Calculated properties

We ran r²SCAN with a full core hole on an O atom (neighbours Zn at 1.87 Å (which has 3 O), Zn at 1.95 Å (4 O), Ga at 2.04 Å (3 O); 2.96 Å from the defect) at an O vacancy (charge 0; the missing O was bonded to 1 In and 2 Ga; nearest metals Ga at 1.5 Å, In at 1.9 Å, Ga at 2.7 Å, Zn at 3.2 Å and Zn at 3.3 Å) in InGaZnO$_{4}$ (amorphous, low density, 4.75 g/cm³) (remark: such values missed their lab check; a learned potential made the glass) and found that its ΔE$_{onset}$ (O K-edge XAS, relative to the same atom without the defect) is -0.67 eV and its O K-edge XAS centroid shift vs. the same atom in the defect-free structure is 0.09 eV. When elemental ruthenium (Ru) (P6$_{3}$/mmc) (under [10$\bar{1}$0] uniaxial compressive stress) is calculated with RPBE, the compressive true stress σ$_{true}$ at 0.8% compressive strain is 3.77 GPa, the compressive true stress σ$_{true}$ at 2% compressive strain is 9.79 GPa, the compressive true stress σ$_{true}$ at 4% compressive strain is 20.8 GPa, the compressive true stress σ$_{true}$ at 6% compressive strain is 32.7 GPa, the compressive true stress σ$_{true}$ at 8% compressive strain is 44.9 GPa and the compressive true stress σ$_{true}$ at 10% compressive strain is 55.5 GPa. When a P substitutional on Ga in cubic gallium(III) antimonide is calculated with r²SCAN+rVV10 with HSE06 band edges (remark: an unsure finite-size correction; spin-orbit coupling matters here, and is left out), the (0/+1) defect level above the top of the valence band is 0.51 eV and the donor ionization energy (0/+1) is 0.37 eV. When one NO molecule in densified form of amorphous SiO$_{2}$ (bottleneck geometry for a single cell: centre to nearest atom of the empty glass 1.68 Å, ring composition 8 Si and 8 O, shortest guest–glass separation N···O 2.36 Å) is calculated with PBE0-D3(BJ) on r²SCAN+rVV10 geometries (remark: not checked against measurements; the glass is a bond-switching model; the search can miss sites where the gas takes an electron or reacts; a lower path may be missing), the activation energy of permeability (peak of the lowest-barrier path across the glass, gas-phase reference) is 1.48 eV and the migration barrier from the lowest-energy site to the highest saddle point on the most favorable path through the glass is 1.66 eV.